{"formula": "a-Ta2O5 with an OH site density of 4.7 sites/nm²", "case": "reaction Ru(tmm)(CO)3 → Ru(tmm)(CO)2* + CO (Ru(tmm)(CO)3 = tricarbonyl(trimethylenemethane)ruthenium) at a full inhibitor layer of acetylacetone (enol) (bound by Hacac + OH* → C5H7O2* + H2O; 3.1 per nm²), A = 1.27 nm² per cell", "xc": "ωB97M-V//r²SCAN+rVV10", "remark": "not checked against measurements; one patch of a glass that a learned potential made; the slab has a lower form", "reaction energy (from the separated reactants to the adsorbed products) [eV]": 0.49, "reaction energy (from the separated reactants to the separated products) [eV]": 0.55}
{"formula": "clean (111) surface of rhodium", "case": "Zr atom (bonded to 4 N, and to 3 Rh of the surface) of intact adsorbed Zr(NMe2)4, adsorbed at an areal density of 1.01/nm²", "xc": "RPBE ΔSCF on r²SCAN+rVV10 geometries", "remark": "its lab check passed, but had no case like this; its calibration, in a metal, may not carry over; less sure for a transition metal in a compound", "core-level Zr 3d5/2 binding energy (from the Fermi level, calibrated to one measured line) [eV]": 179.88}
{"formula": "H-covered InP(001)-2×2", "case": "reaction AsH3(g) + H* → AsH2* + H2(g) (exchange with a surface group; the molecule's H atom bonds to the surface group's H atom, and the rest of the molecule stays on the surface) at a surface P atom, one H on each dimer, 1.39 nm² cell", "xc": "r²SCAN+rVV10", "zero-point correction to the activation barrier (from the adsorbed state) [eV]": -0.06, "zero-point correction to the transition-state energy (relative to the separated reactants) [eV]": -0.03, "zero-point correction to the adsorption energy before reaction [eV]": 0.03, "zero-point correction to the reaction energy (from the separated reactants to the separated products) [eV]": -0.12}
{"formula": "beta-silicon nitride", "case": "substitutional Se impurity at the N site, 3-fold Si-coordinated N site, mean distance 1.74 Å, total magnetic moment 0 μB for q = +1 and 1 μB for q = 0, metastable configuration for q = 0", "xc": "DD-r²SCAN + one-dimensional multiphonon theory with HSE06 coupling", "remark": "one charge is never the lowest (negative U); from an extrapolated curve; near or past the s-wave limit, so it only shows fast capture; such values missed their lab check badly, and real capture can be far faster", "direct multiphonon capture cross-section at 300 K (electron capture at charge +1) [cm²]": 9.1e-13}